Computed values

Ca2V3O8 (C2/m), +0.75% biaxial strain in the (001) plane by HISS → computed band gap 3.76 eV
Al3InS4F4 (P3m1) by GAM → computed band gap 3.60 eV
Co₂In₃MnS₈ (R3̄m) by PBEsol+DMFT → computed band gap 0.00 eV
Al₃B₅P₅As₃ (P3m1) by TPSS → computed band gap 0.00 eV
Ge7Si6C3 (R3m), at 3 GPa by r2SCAN → computed band gap 0.00 eV
BaMg2LaFe (P4/mmm), Pmmm order by r2SCAN → computed band gap 0.00 eV
brookite TiO2 (Pbca), +3.38% shear strain between [001] and [010] by HSE06 → computed band gap 3.84 eV [observed: unstrained TiO2 (brookite, Pbca): band gap 3.2 eV (approximate)]
TaW₅Mo₄ (P4/mmm), biaxially strained by +3% in the (001) plane, cell otherwise fixed by rSCAN → computed band gap 0.00 eV